First-principles data

As3 K1 Mg2 Zn2 in R-3m, rhombohedral | r²SCAN+rVV10 | net magnetic moment μ 0.0 Bohr magnetons per atom
Ni3 S4 Zr1 in Pm-3n, cubic | r²SCAN (remark: the magnetic order is undecided) | net magnetic moment μ 0.0 Bohr magnetons per atom
Al1 Mn1 Si1 in P4/nmm, tetragonal | r²SCAN | net magnetic moment μ 0.0 Bohr magnetons per atom
TiV2Mo in Fm-3m | GGA-PBE | net magnetic moment μ 0.0 Bohr magnetons per atom
C6 Cd1 Cu2 K2 N6 in C2/m, monoclinic | r²SCAN | net magnetic moment μ 0.0 Bohr magnetons per atom
B1 Be1 Fe4 in I422, tetragonal | r²SCAN | net magnetic moment μ 1.6 Bohr magnetons per atom
Hf2 S6 Si1 in P-31m, trigonal | r²SCAN+D4 | net magnetic moment μ 0.0 Bohr magnetons per atom
zinc metaborate in P2_12_12, orthorhombic | GGA-PBE | net magnetic moment μ 0.0 Bohr magnetons per atom
KAg2F6 in P4/m | r²SCAN | net magnetic moment μ 0.0 Bohr magnetons per atom
H4 Mn1 V1 in P4/mmm, tetragonal | r²SCAN | net magnetic moment μ 0.0 Bohr magnetons per atom
Al1 B1 Ba1 O4 in Cm, monoclinic | r²SCAN | net magnetic moment μ 0.0 Bohr magnetons per atom
Er1 F1 S1 in Pnma, orthorhombic | GGA-PBE (remark: 4f moments left out) | net magnetic moment μ 0.0 Bohr magnetons per atom
lithium orthoborate in R3m, rhombohedral | PBE0 | net magnetic moment μ 0.0 Bohr magnetons per atom
YIrSi in Pnma | r²SCAN | net magnetic moment μ 0.0 Bohr magnetons per atom
Y2Ni17 in R-3m | r²SCAN | net magnetic moment μ 0.5 Bohr magnetons per atom; vs experimental value: Y2Ni17 (P63/mmc): saturation moment per atom 0.26 μB
La1 Li1 Pb1 Pt1 in F-43m, cubic | GGA-PBE | net magnetic moment μ 0.0 Bohr magnetons per atom